Computed values

1. trigonal CoCu in P3m1: MEAM (force field) relative energy vs. P63/mmc ordering -56.28 meV/atom
2. hexagonal LiNbO2 in P-6m2: DFT (PBE) relative energy vs. P63/mmc ordering 556.8 meV/atom